CoFe (space group Cmmm), +1.5% uniaxial strain along [100] | PET-OMat-S (machine-learned potential) | energy difference ΔE with respect to the unstrained lattice: 0.988 meV per atom | uniaxial stress (tension positive): 1.841 GPa